DFT results

O(2×1)/Mo(110) with threefold-hollow adsorption at θ_O = 0.5, surface O atom (bonded to 3 Mo, and to W of the adsorbate; 0.2 Å above the adsorbate-free surface's top heavy atom) beside intact adsorbed WCl5, 0.89 nm⁻² coverage / RPBE ΔSCF on r²SCAN+rVV10 geometries (remark: its lab check passed, but had no case like this; partly dissociated, with a bond stretched by over 18%; at best metastable, as a reacted form is lower; may include a change of magnetic state) / O 1s BE (vs. EF, one-point calibration to experiment) 531.07 eV
clean β-Ga2O3(010) surface, surface O atom (bonded to 3 Ga; 0.1 Å above the adsorbate-free surface's top heavy atom) beside intact adsorbed acetylacetone (enol), 0.73 nm⁻² coverage / PBEsol ΔSCF on r²SCAN+rVV10 geometries (remark: its lab check passed, but had no case like this; the surface is metastable, as it has a lower form; at best metastable, as a reacted form is lower; a bond of the surface opens) / O 1s core-level binding energy (CLBE, from the surface's pre-adsorption vacuum level, aligned to one measured peak) 536.49 eV / O 1s chemical shift referenced to the substrate's own O 1s line 0.07 eV
clean (110) surface of tungsten, O atom (bonded to H and O, and to W of the surface) of intact adsorbed H2O2, 0.88 nm⁻² coverage / RPBE ΔSCF on r²SCAN+rVV10 geometries (remark: its lab check passed, but had no case like this; at best metastable, as a reacted form is lower) / O 1s BE (vs. EF, one-point calibration to experiment) 533.02 eV
hydroxylated m-HfO2(-111) termination (per nm²: 2.3 terminal OH, 2.3 μ-OH, 2.3 H2O), surface O atom (bonded to H and Hf, and to Zn of the adsorbate; level with the adsorbate-free surface's top heavy atom) beside the adsorbed product of the step O-H* + ZnEt2 → O-ZnEt* + C2H6, 0.76 nm⁻² coverage / HSE06 ΔSCF on r²SCAN+rVV10 geometries (remark: its lab check passed, but had no case like this; the product may have lower forms) / O 1s core-level binding energy (CLBE, from the surface's pre-adsorption vacuum level, aligned to one measured peak) 535.97 eV / O 1s chemical shift referenced to the substrate's own O 1s line 1.24 eV
surface-hydroxylated (0001) α-Al2O3 (areal density of bridging OH = 15.3 nm⁻²), O atom (in C5O5W; bonded to C; 2.8 Å above the adsorbate-free surface's top heavy atom; one of 4 alike) of the adsorbed product of the step W(CO)6 → W(CO)5* + CO, 0.73 nm⁻² coverage / HSE06 ΔSCF on r²SCAN+rVV10 geometries (remark: its lab check passed, but had no case like this; the product may have lower forms) / O 1s core-level binding energy (CLBE, from the surface's pre-adsorption vacuum level, aligned to one measured peak) 537.62 eV / O 1s chemical shift referenced to the substrate's own O 1s line 3.47 eV
amorphous SiO2 film with Mo(110) top and bottom electrodes and 1.8 × 10¹⁴ cm⁻² of extra oxygen, O atom (bonded to 1 B at 1.39 Å, 1 Si at 1.64 Å and 1 Mo at 2.38 Å; bonded to the added B; 2.3 Å into the amorphous SiO2 from the electrode's outer plane) at interstitial B (1.7 Å into the amorphous SiO2 from the electrode's outer plane) in a stack / PBEsol ΔSCF on r²SCAN geometries (remark: atoms' shifts narrowly missed their lab check; one small model of the interface; the stack has a lower, rebuilt form; includes a wider rearrangement of the stack; the oxide's binding energies are probably too high) / Fermi-level-referenced O 1s binding energy (calibrated with one measured line) 532.51 eV
uncovered (111) face of In2O3 in its bixbyite form, O atom (bonded to C, and to 2 In of the surface) of intact adsorbed HCOOH, 0.56 nm⁻² coverage / HSE06 ΔSCF on r²SCAN+rVV10 geometries (remark: at best metastable, as a reacted form is lower; a bond of the surface opens) / O 1s core-level binding energy (CLBE, from the surface's pre-adsorption vacuum level, aligned to one measured peak) 535.75 eV / O 1s chemical shift referenced to the substrate's own O 1s line 0.85 eV
(101) surface of α-cristobalite SiO2 with a single-silanol density of 4.9 nm⁻², O atom (in C2H5OSb; bonded to C and Sb) of the adsorbed product of the step O-Sb(OEt)2* + H → O-Sb(OEt)* + EtOH (earlier: Sb(OEt)3 binds at O-H and loses OEt as EtOH), 0.61 nm⁻² coverage / r²SCAN ΔSCF on r²SCAN+rVV10 geometries (remark: its lab check passed, but had no case like this; the product may have lower forms; less sure, as electrons probably drifted into a level that the hole pulls down) / O 1s core-level binding energy (CLBE, from the surface's pre-adsorption vacuum level, aligned to one measured peak) 536.71 eV / O 1s chemical shift referenced to the substrate's own O 1s line -1.27 eV / final-state component of the O 1s CLS (referenced to the substrate line) -0.71 eV
hydroxylated hexagonal La2O3(0001), with 10.0 OH per nm², surface O atom (bonded to H and 2 La, and to Al of the adsorbate; 0.2 Å above the adsorbate-free surface's top heavy atom) beside the adsorbed product of the step O-H* + AlMe3 → O-AlMe2* + CH4, coverage 0.83 per nm² / r²SCAN ΔSCF on r²SCAN+rVV10 geometries (remark: its lab check passed, but had no case like this; one of several forms of this termination; the surface is metastable, as it has a lower form; the product may have lower forms; a little less sure, as it converged slowly) / O 1s core-level binding energy (CLBE, from the surface's pre-adsorption vacuum level, aligned to one measured peak) 535.46 eV
clean (0001) surface of ruthenium, O atom (bonded to C) of intact adsorbed Co(CO)3(NO), 0.99 nm⁻² coverage / r²SCAN ΔSCF on r²SCAN+rVV10 geometries (remark: its lab check passed, but had no case like this; partly dissociated, with a bond stretched by over 18%; a charge-transfer final state, so the main line may lie higher) / O 1s BE (vs. EF, one-point calibration to experiment) 532.43 eV
clean (111) surface of nickel, O atom (in ClMoO2; bonded to Mo, and to Ni of the surface; one of 2 alike) of the adsorbed product of the step MoO2Cl2 → MoO2Cl* + Cl*, 1.20 nm⁻² coverage / PBEsol ΔSCF on r²SCAN+rVV10 geometries (remark: its lab check passed, but had no case like this; the product may have lower forms) / O 1s BE (vs. EF, one-point calibration to experiment) 530.20 eV
clean (100) surface of germanium with p(2×2) ordering of buckled dimers, O atom (bonded to C, and to Ge of the surface) of intact adsorbed CF3COOH, 0.78 nm⁻² coverage / r²SCAN ΔSCF on r²SCAN+rVV10 geometries / O 1s core-level binding energy (CLBE, from the surface's pre-adsorption vacuum level, aligned to one measured peak) 535.69 eV
OH-terminated m-ZrO2(001) (7.5 bridging OH nm⁻²), surface O atom (bonded to H and 2 Zr, and to Al of the adsorbate; 0.1 Å above the adsorbate-free surface's top heavy atom) beside the adsorbed product of the step O-H* + AlCl3 → O-AlCl2* + HCl, 0.93 nm⁻² coverage / r²SCAN ΔSCF on r²SCAN+rVV10 geometries (remark: its lab check passed, but had no case like this; the product may have lower forms) / O 1s core-level binding energy (CLBE, from the surface's pre-adsorption vacuum level, aligned to one measured peak) 537.16 eV / O 1s chemical shift referenced to the substrate's own O 1s line 2.14 eV / initial-state component of the O 1s binding energy shift with respect to the substrate line 0.83 eV / final-state component of the O 1s CLS (referenced to the substrate line) 1.31 eV
clean (100) surface of copper, O atom (bonded to Mo, and to 2 Cu of the surface) of intact adsorbed MoO2Cl2, 0.99 nm⁻² coverage / RPBE ΔSCF on r²SCAN+rVV10 geometries (remark: its lab check passed, but had no case like this; at best metastable, as a reacted form is lower) / O 1s BE (vs. EF, one-point calibration to experiment) 530.54 eV
hydroxyl-terminated wurtzite ZnO(0001) with bridging OH at a surface density of 5.6 nm⁻², surface O atom (bonded to H and 2 Zn; accepting an H bond from O; 0.2 Å above the adsorbate-free surface's top heavy atom) beside reacted ZnEt2 (split into C2H5Zn (on O) and C2H5 (on Zn)), 0.92 nm⁻² coverage / r²SCAN ΔSCF on r²SCAN+rVV10 geometries (remark: its lab check passed, but had no case like this; the slab has an unscreened polarization field; the slab's own field lowers the top's lines by roughly 0.2 eV against the substrate's; other products may be lower) / O 1s core-level binding energy (CLBE, from the surface's pre-adsorption vacuum level, aligned to one measured peak) 534.57 eV / O 1s chemical shift referenced to the substrate's own O 1s line 1.29 eV / initial-state component of the O 1s binding energy shift with respect to the substrate line 0.27 eV
Si(100)-(2×1):H with H–Si–Si–H dimers, O atom (in C5H7NiO2; bonded to C and Ni; one of 2 alike) of the adsorbed product of the step Si-H* + Ni(acac)2 → Si-Ni(acac)* + Hacac, 0.85 nm⁻² coverage / PBEsol ΔSCF on r²SCAN+rVV10 geometries (remark: its lab check passed, but had no case like this; the product may have lower forms) / O 1s core-level binding energy (CLBE, from the surface's pre-adsorption vacuum level, aligned to one measured peak) 535.87 eV
clean c-TaN(100) with a distorted structure, O atom (bonded to C, and to Ta of the surface; O-C 1.28 Å, O-surface Ta 2.11 Å; one of 2 alike) of intact adsorbed W(CO)6, 0.65 nm⁻² coverage / PBEsol ΔSCF on r²SCAN+rVV10 geometries (remark: its lab check passed, but had no case like this; the thin slab distorts; the surface is metastable, as it has a lower form; a lower magnetic state wasn't used; the slab is probably too thin, so it may be 0.4 eV off) / O 1s BE (vs. EF, one-point calibration to experiment) 531.80 eV
hydroxylated anatase TiO2(001), with 4.7 terminal OH per nm², O atom (in C11H19O2Ti; bonded to H and Ti, and to Ti of the surface) of the adsorbed product of the step O-Ti(C5Me5)(OMe)2* + H2O → O-Ti(C5Me5)(OH)(OMe)* + MeOH (earlier: Ti(C5Me5)(OMe)3 binds at O-H and loses OMe as MeOH), coverage 0.78 per nm² / HSE06 ΔSCF on r²SCAN+rVV10 geometries (remark: its lab check passed, but had no case like this; the real surface's full reconstruction is left out; the product may have lower forms) / O 1s core-level binding energy (CLBE, from the surface's pre-adsorption vacuum level, aligned to one measured peak) 537.64 eV / O 1s chemical shift referenced to the substrate's own O 1s line 1.89 eV
clean C54 TiSi2(001) surface, O atom (bonded to C; O-C 1.15 Å; one of 2 alike) of intact adsorbed Mo(CO)6, 0.64 nm⁻² coverage / r²SCAN ΔSCF on r²SCAN+rVV10 geometries (remark: its lab check passed, but had no case like this; the thin slab distorts; the surface is metastable, as it has a lower form; at best metastable, as a reacted form is lower; a charge-transfer final state, so the main line may lie higher) / O 1s BE (vs. EF, one-point calibration to experiment) 532.72 eV
bare AlN(10-10), O atom (bonded to C; one of 2 alike) of intact adsorbed W(CO)6, coverage 1.08 per nm² / PBEsol ΔSCF on r²SCAN+rVV10 geometries (remark: its lab check passed, but had no case like this; at best metastable, as a reacted form is lower; a bond of the surface opens) / O 1s core-level binding energy (CLBE, from the surface's pre-adsorption vacuum level, aligned to one measured peak) 537.07 eV
MgO(111) after surface hydroxylation, with 13.1 OH/nm² in bridging positions, surface O atom (bonded to 3 Mg, and to Mg of the adsorbate; level with the adsorbate-free surface's top heavy atom) beside the adsorbed product of the step O-Mg(C5H5)* + O3 → O-Mg(C5H5O3)* (earlier: MgCp2 binds at O-H and loses Cp as CpH), 1.09 nm⁻² coverage / r²SCAN ΔSCF on r²SCAN+rVV10 geometries (remark: its lab check passed, but had no case like this; the product may have lower forms) / O 1s core-level binding energy (CLBE, from the surface's pre-adsorption vacuum level, aligned to one measured peak) 531.39 eV / O 1s chemical shift referenced to the substrate's own O 1s line -0.84 eV / initial-state component of the O 1s binding energy shift with respect to the substrate line -0.91 eV / final-state component of the O 1s CLS (referenced to the substrate line) 0.07 eV
bare Pt(111), O atom (bonded to 3 Pt of the surface) of reacted O3 (split into O2 (on Pt) and O (on Pt)), coverage 0.94 per nm² / r²SCAN ΔSCF on r²SCAN+rVV10 geometries (remark: other products may be lower) / O 1s BE (vs. EF, one-point calibration to experiment) 529.87 eV
clean β-Si3N4(0001) surface, O atom (bonded to C, and to Si of the surface; accepting an H bond from O) of intact adsorbed hexafluoroacetylacetone (enol), 0.67 nm⁻² coverage / PBEsol ΔSCF on r²SCAN+rVV10 geometries (remark: its lab check passed, but had no case like this; the surface is metastable, as it has a lower form; at best metastable, as a reacted form is lower) / O 1s core-level binding energy (CLBE, from the surface's pre-adsorption vacuum level, aligned to one measured peak) 538.22 eV
amorphous Ta2O5 surface with OH at an areal density of 4.7 nm⁻², O atom (in C6H15O3Ti; bonded to H and Ti; accepting an H bond from O, donating an H bond to O) of the adsorbed product of the step O-Ti(OiPr)3* + H2O → O-Ti(OH)(OiPr)2* + iPrOH (earlier: Ti(OiPr)4 binds at O-H and loses OiPr as iPrOH), 0.79 nm⁻² coverage / r²SCAN ΔSCF on r²SCAN+rVV10 geometries (remark: its lab check passed, but had no case like this; one small patch, and a learned potential made the glass; the surface is metastable, as it has a lower form; the product may have lower forms) / O 1s core-level binding energy (CLBE, from the surface's pre-adsorption vacuum level, aligned to one measured peak) 535.39 eV / O 1s chemical shift referenced to the substrate's own O 1s line 0.15 eV / initial-state component of the O 1s binding energy shift with respect to the substrate line -0.53 eV / final-state component of the O 1s CLS (referenced to the substrate line) 0.68 eV